DFT results

MgTiCdGa [Pmmm], -1.5% (010) biaxial strain
functional: r2SCAN
maximum distance from Ti to its first-shell neighbors: 2.979 angstrom
(010) out-of-plane strain: 1.154 %

Ti5Al [Cmmm], -1.6% (001) biaxial strain
functional: r2SCAN
maximum distance from Ti to its first-shell neighbors: 2.900 angstrom
(001) out-of-plane strain: 1.858 %

Ti6NbAl5 [Cmmm]
functional: r2SCAN
maximum distance from Ti to its first-shell neighbors: 3.328 angstrom

TiNbGe2Si2 [C2], -1.6% uniaxial strain along [010]
functional: r2SCAN
maximum distance from Ti to its first-shell neighbors: 3.287 angstrom
mean transverse strain ε_trans: 0.175 %

Ti2P2O9 [P21/c], under uniaxial strain of +1.6% in the [010] direction
functional: HSE06
maximum distance from Ti to its first-shell neighbors: 1.974 angstrom

Ti3Se4 [C2/m], under 4 GPa
functional: PBEsol
maximum distance from Ti to its first-shell neighbors: 2.663 angstrom
volumetric strain: -4.232 %

Ti3V2Hf3 [Immm], at 8 GPa
functional: r2SCAN
maximum distance from Ti to its first-shell neighbors: 3.472 angstrom
volumetric strain: -5.946 %

TiMo4 [C2/m], +2% (010) biaxial strain
functional: r2SCAN
maximum distance from Ti to its first-shell neighbors: 2.831 angstrom
(010) out-of-plane strain: -1.899 %

Ti2CuAl [Pmmm]
functional: r2SCAN
maximum distance from Ti to its first-shell neighbors: 2.870 angstrom

TiMo3N4 [P2/m], +1.5% (001) biaxial strain
functional: r2SCAN
maximum distance from Ti to its first-shell neighbors: 2.161 angstrom
(001) out-of-plane strain: -0.757 %

TiCo6Al6 [Immm]
functional: PBEsol
maximum distance from Ti to its first-shell neighbors: 3.133 angstrom

ramsdellite TiO2 [Pnma], under uniaxial strain of +3% in the [010] direction
functional: HSE06
maximum distance from Ti to its first-shell neighbors: 2.031 angstrom
mean transverse strain ε_trans: -0.642 %

Ti6C5S [C2/m], at 3 GPa
functional: r2SCAN
maximum distance from Ti to its first-shell neighbors: 2.365 angstrom
volumetric strain: -1.270 %

HfTi7O16 [P1], under uniaxial strain of -1% in the [001] direction
functional: r2SCAN
maximum distance from Ti to its first-shell neighbors: 2.098 angstrom
mean transverse strain ε_trans: 0.377 %

TiMo3Se6Te2 [Imm2], +2.25% (010) biaxial strain
functional: r2SCAN+D3(BJ)
maximum distance from Ti to its first-shell neighbors: 2.611 angstrom
(010) out-of-plane strain: -1.559 %

Ti3CoPd2Ge3 [Amm2]
functional: r2SCAN
maximum distance from Ti to its first-shell neighbors: 3.412 angstrom